Within HSE06 on r2SCAN geometries, an O atom (bonded to 1 In and 2 Ga; 2.77 Å from the defect) at interstitial H (charge +1; as a hydroxyl; nearest metals Ga at 2.4 Å, In at 2.5 Å, In at 2.7 Å, In at 2.9 Å and In at 3.0 Å) in amorphous InGaZnO4 (remark: such values missed their lab check; a learned potential made the glass) is found to have a ¹⁷O quadrupolar coupling constant C_Q of 5.57 MHz.